Calculations on an extra Sn atom in amorphous La2O3 (charge +1, Fermi level at mid-gap, mean over cells' lowest sites) with r2SCAN meta-GGA (remark: not checked against measurements; a learned potential made the glass; charge or spin leaves the guest in some cells; the glass settled further in some cells) yield a solution energy with bulk tin as the reference state of 0.55 eV and an E_sol (ref. free Sn atom) of -2.58 eV. With DD-PBE0 on HSE06 geometries, we obtain for the Hf(Al)-Ti(Al) complex in wurtzite AlN [P63mc] (charge 0, spin 1, about C1 symmetry, nucleus: Ti with 4 N at 1.99 to 2.11 Å, part of the defect and with the most spin) (remark: transition-metal guests' couplings missed their lab check; much of the isotropic part may be the PAW potential's error; the orbital term is left out, and may be large) an A_iso(⁴⁷Ti) of 13.2 MHz. Calculations on the Σ3 (111)[1-10] symmetric tilt grain boundary in fluorite NiSi2 (elongated perpendicular to the interface at 0 K, in-plane lattice constrained, 30-site bicrystal, least width 3.8 Å, interfaces separated by 16 Å, 450 eV cutoff) with DFT (PBEsol) (remark: not checked against measurements; usually a few % past an instability) yield a theoretical strength σth (maximum normal stress in tension) of 13.9 GPa. With r2SCAN+rVV10//rev-vdW-DF2, we obtain for MoO2Cl adsorbed on Si-terminated Mo3Si(110) precovered with 11.8 O per nm² (1.35 nm² cell) (remark: the same calculation in rev-vdW-DF2 missed its lab check on clean surfaces; the surface itself rearranges; the layer rearranges into a higher form than its reference, and a lower one may exist; the layer has a lower arrangement that the search missed; the clean surface was searched harder than the layer) an E_ads − E_ads(clean surface), positive if weaker of 0.11 eV. Calculations on the Ga(Si)-P(C) complex in 4H-SiC [P63mc] (ground-state structure at each charge state q) with DD-r2SCAN (remark: not checked against measurements) yield a lowest principal value of the force dipole tensor at defect charge q = 0 (positive when it dilates the crystal) of 20.9 eV, a second-largest principal component of the elastic dipole tensor for charge state 0 (positive if the defect expands the lattice) of 23.5 eV and an elastic dipole tensor, max. principal value (q = 0, > 0 for expansion) of 23.5 eV. With transition-state theory on HSE06-D3(BJ)//r2SCAN+rVV10 with a CCSD(T) cluster correction, we obtain for the etch step (*N)SiF3 + H2S(g) → *NH + SiF3(SH)(g) (H2S breaking the last Si-N back bond; once the site has reacted with 2 HF; the site also has a dative bond) on β-Si3N4(0001) with 6.0 × 10¹⁴ NH2/cm² and 6.0 × 10¹⁴ NH/cm² (cell area 1.50 nm²) (remark: r2SCAN+rVV10 missed its lab check on barriers; other bonds change too; the reference surface relaxed to a lower form) a base-10 logarithm of the reaction rate in s⁻¹ per unoccupied site, starting from the gaseous reactant at 1 Torr and 25 °C of -15.9, a base-10 logarithm of the reaction rate in s⁻¹ per unoccupied site, starting from the gaseous reactant at 1 Torr and 250 °C of -8.2, a base-10 logarithm of the reaction rate in s⁻¹ per unoccupied site, starting from the gaseous reactant at 1 Torr and 600 °C of -3.9, a log10 of the rate constant in s⁻¹ for reaction from the adsorbed state at 25 °C of -11.1, a log10 of the rate constant in s⁻¹ for reaction from the adsorbed state at 250 °C of -1.3 and a log10 of the rate constant in s⁻¹ for reaction from the adsorbed state at 600 °C of 3.9. With PBEsol on HSE06 geometries, we obtain for Pb(Ga) in hexagonal GaN (charge 0, spin 1/2, about C3v symmetry, nucleus: Ga with 4 N at 1.92 to 1.96 Å, 3.96 Å from the atom with the most spin, mean of 6 alike) a N↑ − N↓ in the atom's Voronoi cell of 0.002 electrons. With r2SCAN+rVV10 on rev-vdW-DF2 geometries, we obtain for an ordered monolayer of the amine C12H27N (R-NH2 → RNH2*, R = dodecyl) on uncovered (0001) surface of the hexagonal phase of La2O3 (4.99 molecules/nm², 2 per cell) (remark: not checked against measurements) a reaction energy per molecule relative to the uncoated surface and gas-phase molecules (negative = favorable) of -1.40 eV. With rev-vdW-DF2, we obtain for an ordered monolayer of the phosphonic acid C4H11O3P (R-PO(OH)2 → RPO3H* + H*, R = butyl, H* on a surface anion) on clean rutile SnO2(110) slab (2.33 molecules/nm², 1 per cell) (remark: this kind of calculation missed its lab check; sensitive to the slab's thickness; protons moved, so the layer isn't quite the equation's product) a d_SAM (top uncoated-surface atom to top adsorbate atom, excl. H) of 3.3 Å. Calculations on the reaction Rh(C2H4)2(acac)* → Rh(CH3C(O)CHC(CH2)O)(C2H4)2* + H* on Rh(111) precovered with 5.1 C2H5 per nm² (1.57 nm² cell, acac: acetylacetonate) with rev-vdW-DF2 (remark: the barrier may be too high, as the path starts above the reactants' lowest state) yield a r(C···H) of the scissile bond in the transition structure of 1.62 Å, a ν‡ (magnitude of the imaginary frequency, fixed slab) of 928 cm^-1, a Bader charge on the adsorbate in the transition state (net) of -0.13 e and a zero-point energy correction to the forward activation energy of -0.16 eV. Calculations on an S atom (bonded to 2 O, and to Ni of the surface) of intact adsorbed SO2 on bare Pnma-NiSi(010) (shortest cell edge along b) (surface concentration Γ = 0.89 nm⁻²) with RPBE ΔSCF on r2SCAN+rVV10 geometries (remark: its lab check passed, but had no case like this; the thin slab distorts; the surface is metastable, as it has a lower form) yield a S 2p3/2 core-level binding energy relative to EF (calibrated against one experimental peak) of 164.68 eV. With rev-vdW-DF2, we obtain for a 2-atom Rh cluster on bare wurtzite ZnO(10-10) (lowest form found, unreacted with the surface) (remark: the same calculation in r2SCAN+rVV10 missed its lab check; the intact adatom is only metastable; rests on an intact structure that is metastable against reacting with the surface) an energy per atom to break the cluster up completely into isolated adatoms on the surface of 0.84 eV and a dissociation energy for loss of one atom as an isolated adatom of 1.68 eV. With r2SCAN+rVV10, we obtain for a P4mm PbTiO3(001) ferroelectric capacitor with RuO2-terminated SrRuO3(001) top and bottom electrodes in short circuit (17 cation planes thick, ending in PbO, cubic perovskite SrRuO3 strained to fit the film, abrupt single-domain model, with La in place of all the outermost cations at its top interface, polarized away from the top interface, reached by spontaneous reversal from the opposite polarity) (remark: not checked against measurements; sensitive to spin; carriers spilled into the film in r2SCAN+rVV10, so barriers and fields reflect a pinned band edge, not the interface) a mid-film electric displacement of 77.2 μC/cm². Calculations on the Si(Ge)-V(O) complex in rutile GeO2 (ground-state structure at each charge state q) with HSE06 hybrid DFT (remark: not checked against measurements) yield a lowest principal value of the elastic dipole tensor for q = +2, EF = E_VBM (positive = expansive) of -10.4 eV, an intermediate principal double-force moment of the defect (elastic dipole, positive = expansive), charge +2, Fermi level at the top of the valence band of -3.0 eV and a P1 in the +2 charge state for EF = Ev (elastic dipole principal values ordered P1 ≥ P2 ≥ P3, positive for dilatation of the crystal) of 10.6 eV. Calculations on an O atom (bonded to 2 Ga and 1 Zn; 2.79 Å from the defect) (the lower in coupling of 2 such) at an O vacancy with one H 3.9 Å away (charge -1; as H on metal; the missing O was bonded to 3 Ga; the metals nearest to the vacant site are Ga at 1.3 Å, Ga at 1.5 Å, Zn at 1.8 Å, Zn at 3.2 Å and Zn at 3.3 Å) in amorphous GaZnO_x (Ga/Zn = 1/1) with r2SCAN meta-GGA (remark: such values missed their lab check; a learned potential made the glass; metals trap two of the electrons) yield an electric quadrupole coupling constant C_Q of the O-17 nucleus of 4.83 MHz and an asymmetry parameter η of the electric field gradient tensor of 0.43. With ωB97M-V/C-PCM//B3LYP-D4, we obtain for the aqueous cleavage of the Si-C bond of Si(OH)F2-CH2SiH3 (a cluster model of SiC or SiCO) by water (helped by NH3) (3 additional explicit water molecules, 1 M etchant, associative mechanism) (remark: this method missed its lab check; the change with temperature is unreliable) a log10 of the reaction rate per bond in 1/s from the Eyring equation at 80 °C with 1 M etchant of -8.4.